First-principles data

* Ti5Si3C (P6_3/mcm, hexagonal), (10-10) surface plane: r²SCAN work function 4.6 eV
* La3O4 (R-3m, rhombohedral), (01-15) surface plane: r²SCAN work function 2.6 eV
* Mo6C5 (P6_3/mmc, hexagonal), (0001) surface plane: r²SCAN work function 4.8 eV
* Mn3P (I-4, tetragonal), (001) surface plane: r²SCAN work function 4.3 eV
* Y2Ru3Ir (R-3m, rhombohedral), (21-31) surface plane: r²SCAN work function 3.4 eV
* ScTiRu4AlSi (P4/mmm, tetragonal), (112) surface plane: r²SCAN work function 4.4 eV
* TbCoP (P6_3/mmc, hexagonal), (10-12) surface plane, spin-restricted: r²SCAN work function 3.7 eV
* HfTa2C2 (Immm, orthorhombic), (010) surface plane: r²SCAN work function 3.9 eV
* ordered PtSb0.5As1.5 (P2_1, monoclinic), (101) surface plane: r2SCAN+rVV10 work function 4.7 eV
* ZrCo2Si2 (Pbcm, orthorhombic), (011) surface plane: r²SCAN work function 4.2 eV
* MnAuB (Cmcm), (150) surface: r²SCAN work function 4.8 eV
* BaRhPdBi2 (P2_1/m, monoclinic), (100) surface plane: r2SCAN+rVV10 work function 3.8 eV
* WMo2C2O2 (R-3m), (0001) surface: r²SCAN work function 7.5 eV
* Mo2GeC (P63/mmc), (10-13) surface: r²SCAN work function 4.6 eV
* La2SnO (Cmcm, orthorhombic), (130) surface plane: r²SCAN work function 3.4 eV
* CrB-type nickel monoboride, (110) surface plane, spin-restricted: r²SCAN work function 4.8 eV
* Y2AgSi3 (P6/mmm, hexagonal), (20-21) surface plane: r²SCAN work function 3.9 eV
* Mg2Ni3Cu (R-3m, rhombohedral), (21-31) surface plane, spin-restricted: r²SCAN work function 3.9 eV
* Fe4CoGa2 (R-3m, rhombohedral), (0001) surface plane: r²SCAN work function 4.4 eV
* zirconium diphosphide (I4/mcm, tetragonal), (101) surface plane: r²SCAN work function 4.7 eV
* Pd4Pb (I4/m, tetragonal), (121) surface plane: r²SCAN work function 4.7 eV
* Zr3Au4Sn4 (P-43m, cubic), (110) surface plane: r²SCAN work function 4.0 eV
* SrSc6Hf7N14 (R-3, rhombohedral), (10-11) surface plane: r²SCAN work function 2.4 eV
* AcCo2Al9 (P6/mmm, hexagonal), (20-21) surface plane, spin-restricted: r²SCAN work function 4.2 eV
* Mn2Ni3Si (P63/mmc), (10-10) surface: r²SCAN work function 4.3 eV
* PrSi2 (I41/amd), (110) surface: r²SCAN work function 3.7 eV
* Pb6YTe7 (R-3, rhombohedral), (3-1-21) surface plane: r2SCAN+rVV10 work function 3.9 eV
* SrSn2Bi (R-3m, rhombohedral), (0001) surface plane: r2SCAN+rVV10 work function 3.9 eV
* Mo3Ir (Pm-3n, cubic), (210) surface plane: GGA-PBEsol work function 4.6 eV
* Zr3Be2Si2Bi2 (P-3m1, trigonal), (0001) surface plane: r²SCAN work function 4.6 eV
* niobium(III) oxide (R-3c, rhombohedral), (11-20) surface plane: r²SCAN work function 4.0 eV
* GaTh2N2 (P4/nmm, tetragonal), (110) surface plane: LDA work function 2.6 eV